[r²SCAN molecular dynamics] amorphous Si3N4 bearing fluorine and NH in a rearranged geometry, one impact of a neutral 25 eV He atom, normal incidence, impact parameter 1.77 Å to H (0.7 Å above the top) and 1.30 Å to N (at the top), slab at 0 K, depths below the host's highest atom, negative above it (remark: one trajectory, not a mean; a learned potential made the glass): kinetic energy of the slab (at 0.4 fs) = 0.00 eV, kinetic energy of the slab (at 2.2 fs) = 0.00 eV, kinetic energy of the slab (at 4.1 fs) = 0.00 eV, kinetic energy of the slab (at 6 fs) = 0.02 eV, kinetic energy of the slab (at 8.1 fs) = 0.21 eV, kinetic energy of the slab (at 10.3 fs) = 0.69 eV